First-principles data

* zinc scandium rhodium oxide (ZnScRhO4) in Imma, (001) face, top layer half a plane of Rh2O4, then Zn: r²SCAN E_surf 2.16 J m⁻²